First-principles data

r2SCAN+U shifted to the HSE06 gap predicts that LiNiPtO₄ (Imma) has a na(589 nm) of 3.61, a refractive index nb at 589 nm of 3.64 and a refractive index at 589 nm for light polarized along c of 2.80. DFT (r2SCAN) gives Fe₃Al₂B₂ (P2/m) a stiffness matrix element C11 of 303 GPa, a stiffness matrix element C12 of 83.2 GPa, a stiffness matrix element C13 of 130 GPa, a stiffness matrix element C22 of 351 GPa, a stiffness matrix element C23 of 83.4 GPa and a stiffness matrix element C33 of 343 GPa. DFT (r2SCAN) predicts that Pd₄Pt₅Zn₂ (C2/m) has an unscreened intraband plasma energy of 4.26 eV, a minimum unscreened plasma energy over polarizations of 3.19 eV, a −ε1/ε2 at 633 nm of 0.70, a solar absorptance of an opaque sample of 28 %, a luminous transmittance of a 10 nm thick film of 22 % and a width of the hyperbolic region of 0.00 eV. DFT (r2SCAN) predicts that YNi₄Cu (Cmmm) has a formation enthalpy of -0.26 eV atom⁻¹. r2SCAN+rVV10 gives C₆H₈Cu₂Mo₃N₆O₁₀ (P1̄) an effective hole mass along a direction tilted 7° from the c axis of 28 mₑ. DFT (r2SCAN) gives IrIn₆Ge₂ (P6̄2m) a density ρ of 8.57 g/cc. hybrid DFT (HSE06) predicts that PbRu(PO₄)₂ (C2/m) has a calculated energy band gap of 2.05 eV. DFT (r2SCAN) predicts that HfAgAuIn (F4̄3m) has a bulk elastic modulus of 134 GPa.